Calculated properties

crystal, space group, system, theory, remark, result
Re, #194, "freestanding 0.72 nm (10-10) film, 6 atomic layers, both surfaces Re-terminated and cleaved 0.80 Å above the next layer, T = 300 K, transport along [1-210]", PBEsol on rescaled r²SCAN geometries, not checked against measurements, ballistic-limit G/W 12.5 G₀/nm; area-specific ballistic conductance G_bal/A 1.36 ×10¹⁵ S/m²; ballistic conductance per unit area relative to bulk 1.18; ratio of electrical conductivity to that of the bulk for a common constant relaxation time 1.07
Al3Pd2, #164, "freestanding 0.63 nm (11-20) film, 3-layer slab at 300 K, current in the [1-100] direction", RPBE on rescaled r²SCAN geometries, not checked against measurements, ballistic Landauer conductance per unit width at μ − EF = -0.2 eV 5.69 G₀/nm; ballistic Landauer conductance per unit width at μ − EF = -0.1 eV 5.57 G₀/nm; ballistic Landauer conductance per unit width at μ − EF = +0.1 eV 5.18 G₀/nm; ballistic Landauer conductance per unit width at μ − EF = +0.2 eV 4.72 G₀/nm
AuAl2, Fm-3m, "free-standing 0.35 nm thick (111) film, 3 atomic layers, both faces Al-terminated and cut 0.87 Å above the next Au layer, 300 K, current along [1-21]", r²SCAN, not checked against measurements, ballistic-limit G/W 4.43 G₀/nm; area-specific ballistic conductance G_bal/A 0.991 ×10¹⁵ S/m²; ballistic conductance per unit area relative to bulk 1.34; ratio of electrical conductivity to that of the bulk for a common constant relaxation time 1.35
Pt, #225, "freestanding 0.68 nm (111) film, 3 atomic planes, ordered array of 7.5 O adatoms per nm² on the upper surface, at 300 K, current flow in the [1-21] direction", r²SCAN on rescaled PBEsol geometries, not checked against measurements, ballistic-limit G/W 8.61 G₀/nm; area-specific ballistic conductance G_bal/A 0.976 ×10¹⁵ S/m²; ballistic conductance per unit area relative to bulk 0.474; ratio of electrical conductivity to that of the bulk for a common constant relaxation time 0.345; ballistic conductance normalised by that of the bare film for the same transport direction 0.571